Computed values

* 4H-SiC(0001) slab with every top-layer silicon atom terminated by one hydrogen atom, (cyclopentadienyl)tris(dimethylamido)hafnium adsorbed, 0.98 nm² surface unit cell: transition-state theory on HSE06-D3(BJ)//r²SCAN+rVV10 (remark: not checked against measurements; on the hexagonally stacked one of this polytype's two terraces) log10 of the rate constant of molecular desorption in s⁻¹ (150 °C) 10.4, log10 of the rate constant of molecular desorption in s⁻¹ (250 °C) 12.0, log10 of the rate constant of molecular desorption in s⁻¹ (350 °C) 13.0
* OH-terminated amorphous HfO2 (6.7 OH nm⁻²), trimethylgallium adsorbed on a full inhibitor layer of (dimethylamino)trimethylsilane (bound by SiMe3(NMe2) + H* → SiC3H9* + C2H7N; 2.5 per nm²), 1.19 nm² surface unit cell: transition-state theory on r²SCAN+rVV10 (remark: not checked against measurements; one patch of a glass that a learned potential made; with estimated vibrations) log10 of the rate constant of molecular desorption in s⁻¹ (150 °C) 11.4
* pristine (100) surface of TiN, H2 adsorbed on a full inhibitor layer of N,N-dimethylaniline (bound by PhNMe2 → C8H10N* + ½ H2; 2.2 per nm²), 1.78 nm² surface unit cell: transition-state theory on rev-vdW-DF2//r²SCAN+rVV10 (remark: r2SCAN+rVV10 missed its lab check on layers' densities and losses) log10 of the rate constant of molecular desorption in s⁻¹ (150 °C) 12.8, log10 of the rate constant of molecular desorption in s⁻¹ (250 °C) 12.8, log10 of the rate constant of molecular desorption in s⁻¹ (350 °C) 12.8, log10 of the rate constant of molecular desorption in s⁻¹ (450 °C) 12.7
* non-crystalline SiO2 with an areal fluorine density of 4.1 atoms nm⁻², methoxo(methyl)bis(methylcyclopentadienyl)hafnium adsorbed, 1.45 nm² surface unit cell: transition-state theory on ωB97M-V//r²SCAN+rVV10 (remark: not checked against measurements; one patch of a glass that a learned potential made; the adsorbed molecule has a nearly broken bond; the slab has a lower form) log10 of the rate constant of molecular desorption in s⁻¹ (150 °C) 10.6, log10 of the rate constant of molecular desorption in s⁻¹ (250 °C) 12.7
* 2×1 reconstruction of Si(100) with one OH and one H coadsorbed on each dimer and OH at the same end of every dimer in a row, tetrakis(dimethylamido)hafnium adsorbed on a full inhibitor layer of (dimethylamino)trimethylsilane (bound by SiMe3(NMe2) + H* → SiC3H9* + C2H7N; 3.4 per nm²), 1.18 nm² surface unit cell: transition-state theory on optB88-vdW//r²SCAN+rVV10 (remark: not checked against measurements; with estimated vibrations) log10 of the rate constant of molecular desorption in s⁻¹ (150 °C) 10.9, log10 of the rate constant of molecular desorption in s⁻¹ (250 °C) 12.5
* W native oxide, modeled as a-WO3 with 4.1 OH/nm², MoCl5 adsorbed on a full inhibitor layer of trimethoxy(propyl)silane (bound by Si(nPr)(OMe)3 + H* → SiC5H13O2* + CH4O; 2.0 per nm²), 1.46 nm² surface unit cell: transition-state theory on HSE06-D3(BJ)//r²SCAN+rVV10 (remark: not checked against measurements; one patch of a glass that a learned potential made; with estimated vibrations) log10 of the rate constant of molecular desorption in s⁻¹ (250 °C) 11.5, log10 of the rate constant of molecular desorption in s⁻¹ (400 °C) 12.6
* bare Cu(111) surface, triisobutylaluminium adsorbed on a full inhibitor layer of aniline (bound by aniline → C6H6N* + ½ H2; 5.4 per nm²), 1.48 nm² surface unit cell: transition-state theory on optB88-vdW//r²SCAN+rVV10 (remark: not checked against measurements; with estimated vibrations) log10 of the rate constant of molecular desorption in s⁻¹ (150 °C) 9.5, log10 of the rate constant of molecular desorption in s⁻¹ (250 °C) 11.4, log10 of the rate constant of molecular desorption in s⁻¹ (350 °C) 12.7
* bare W(110) surface, tetrakis(dimethylamido)hafnium adsorbed on a full inhibitor layer of diethyl disulfide (bound by Et2S2 → 2 C2H5S*; 2.7 per nm²), 1.48 nm² surface unit cell: transition-state theory on r²SCAN+rVV10 (remark: not checked against measurements; with estimated vibrations) log10 of the rate constant of molecular desorption in s⁻¹ (150 °C) 11.8
* a-Si3N4 surface bearing 4.3 NH2 groups and 4.3 NH groups per nm², bis(ethylcyclopentadienyl)ruthenium adsorbed on a full inhibitor layer of octylphosphonic acid (bound by OctPO3H2 + NH2* → PC8H18O3* + NH3; 4.3 per nm²), 1.16 nm² surface unit cell: transition-state theory on ωB97M-V//r²SCAN+rVV10 (remark: not checked against measurements; one patch of a glass that a learned potential made; the slab has a lower form; with estimated vibrations) log10 of the rate constant of molecular desorption in s⁻¹ (150 °C) 10.9, log10 of the rate constant of molecular desorption in s⁻¹ (250 °C) 12.3
* Ru(0001), with a quarter layer of O in hcp hollows (2×2), MoO2Cl2 adsorbed on a full inhibitor layer of aniline (bound by aniline → C6H6N* + ½ H2; 4.0 per nm²), 1.76 nm² cell: transition-state theory on rev-vdW-DF2//r²SCAN+rVV10 (remark: not checked against measurements; with estimated vibrations) log10 of the rate constant of molecular desorption in s⁻¹ (250 °C) 12.3
* CoSi2(111) (bare, Si-Co-Si termination), MoO2Cl2 adsorbed on a full inhibitor layer of (dimethylamino)trimethylsilane (bound by SiMe3(NMe2) → SiC5H14N* + H*; 2.7 per nm²), 1.10 nm² surface unit cell: transition-state theory on optB88-vdW//r²SCAN+rVV10 (remark: not checked against measurements; it binds more strongly between the inhibitors; rates may be too high at low temperature; with estimated vibrations) log10 of the rate constant of molecular desorption in s⁻¹ (250 °C) 11.4, log10 of the rate constant of molecular desorption in s⁻¹ (400 °C) 12.6
* bare Mo(110) surface, MoO2Cl2 adsorbed on a full inhibitor layer of octylphosphonic acid (bound by OctPO3H2 → PC8H18O3* + ½ H2; 5.9 per nm²), 1.54 nm² surface unit cell: transition-state theory on rev-vdW-DF2//r²SCAN+rVV10 (remark: not checked against measurements; with estimated vibrations) log10 of the rate constant of molecular desorption in s⁻¹ (250 °C) 12.8
* Cu2O(100) with 5.6 bridging OH per nm² (a model of copper's native oxide), carrying the product of O-H* + Mo(NtBu)2(NMe2)2 → O-Mo(NtBu)2(NMe2)* + HNMe2, H2 adsorbed, 1.43 nm² surface unit cell: transition-state theory on HSE06-D3(BJ)//r²SCAN+rVV10 (remark: not checked against measurements) log10 of the rate constant of molecular desorption in s⁻¹ (150 °C) 12.8, log10 of the rate constant of molecular desorption in s⁻¹ (250 °C) 12.9, log10 of the rate constant of molecular desorption in s⁻¹ (350 °C) 12.9, log10 of the rate constant of molecular desorption in s⁻¹ (450 °C) 12.9
* amorphous Al2O3 with 7.2 OH per nm², WOCl4 adsorbed on a full inhibitor layer of aniline (bound by aniline + OH* → C6H6N* + H2O; 4.5 per nm²), 1.11 nm² cell: transition-state theory on HSE06-D3(BJ)//r²SCAN+rVV10 (remark: not checked against measurements; its electronic state is in doubt; one patch of a glass that a learned potential made; the slab has a lower form; with estimated vibrations) log10 of the rate constant of molecular desorption in s⁻¹ (250 °C) 12.8